Computed values

Task: estimate the DFT-r2SCAN result for magnesium cadmium mercury selenide (MgCdHg$_2$Se$_4$) in I$\bar{4}$2m, no. 121.
Answer: effective mass of electrons 0.07 m_e

Q: What does DFT-PBEsol give for Li$_2$HgSiSe$_3$Te in Cc, no. 9?
A: The effective mass of electrons is 0.11 m_e.

Task: estimate the DFT (LDA) result for CTe2 in Pbcn (+1.6% biaxial strain in the (001) plane).
Answer: effective mass of electrons 0.71 m_e

Q: What does DFT (LDA) give for cesium gold hafnium selenide (Cs$_2$Au$_2$HfSe$_4$) in C222, no. 21?
A: The effective mass of electrons is 0.22 m_e.

Q: What does DFT-r2SCAN give for cesium scandium telluride (CsScTe$_2$) in P6$_3$/mmc, no. 194 (keeping the RbScTe$_2$ lattice)?
A: The effective mass of electrons is 0.57 m_e.

Task: estimate the DFT (LDA) result for Ga$_2$AlB$_2$As$_5$ in P1, no. 1.
Answer: effective mass of electrons 0.34 m_e

Q: What does MS1 give for Rb4BeAsP in Cm?
A: The effective mass of electrons is 0.32 m_e.

Task: estimate the MGGAC result for NaIBr$_6$ in P$\bar{1}$, no. 2.
Answer: effective mass of electrons 1.05 m_e

Task: estimate the DFT (LDA) result for Li2AgTaSe2S2 in Fmm2.
Answer: effective mass of electrons 0.49 m_e

Q: What does DFT-r2SCAN give for ZrSnSe$_2$S$_2$ in P$\bar{4}$, no. 81 ((110)-plane biaxial strain: +2.4%, cell clamped out of plane)?
A: The effective mass of electrons is 0.63 m_e.

Task: estimate the DFT (LDA) result for γ-TeO$_2$ in P2$_1$2$_1$2$_1$, no. 19 ([010], [100] shear strain component = +2.25%).
Answer: effective mass of electrons 0.71 m_e

Q: What does r2SCAN+D3(BJ) give for MoCl6 in P-31m?
A: The effective mass of electrons is 1.02 m_e.

Task: estimate the DFT (LDA) result for CH$_3$GeNO in Pnma, no. 62.
Answer: effective mass of electrons 1.09 m_e

Q: What does DFT-PBEsol give for PbTaNbV$_2$O$_{11}$ in R3m, no. 160 ((0001) plane strained biaxially by -1%)?
A: The effective mass of electrons is 0.86 m_e.

Task: estimate the rev-vdW-DF2 result for montroydite (HgO) in Pnma, no. 62 (uniaxial [010] strain of -2.4%) (remark: doubtful: two programs disagree under rev-vdW-DF2).
Answer: effective mass of electrons 1.26 m_e

Q: What does DFT (LDA) give for C$_{26}$H$_{26}$S$_2$ in P$\bar{1}$, no. 2 (remark: doubtful)?
A: The effective mass of electrons is 3.24 m_e.

Task: estimate the DFT-PBEsol result for MgSnZn4O6 in P3.
Answer: effective mass of electrons 0.43 m_e

Q: What does DFT-PBEsol give for Na4HgP2 in R-3m (-1.5% uniaxial strain along [0001]) (remark: doubtful)?
A: The effective mass of electrons is 0.23 m_e.

Q: What does N12 give for LiBa2AgAs2 in P-6m2?
A: The effective mass of electrons is 0.05 m_e.

Q: What does TASK give for YHfNO$_2$ in I2$_1$2$_1$2$_1$, no. 24 (at 5 GPa)?
A: The effective mass of electrons is 0.59 m_e.

Task: estimate the TASK result for C$_{12}$H$_{12}$N$_2$Te$_2$ in P$\bar{1}$, no. 2.
Answer: effective mass of electrons 1.45 m_e

Task: estimate the DFT-r2SCAN result for rutile SnO$_2$ ((100) plane strained biaxially by +1.5%).
Answer: effective mass of electrons 0.20 m_e
In experiments on unstrained SnO2 (rutile, P42/mnm), the electron mass is 0.24 m_e.

Task: estimate the DFT (LDA) result for SiBr4 in I-43m (remark: doubtful).
Answer: effective mass of electrons 0.70 m_e

Task: estimate the DFT-PBEsol result for Ag$_2$CaSiS$_4$ in Pmn2$_1$, no. 31.
Answer: effective mass of electrons 0.25 m_e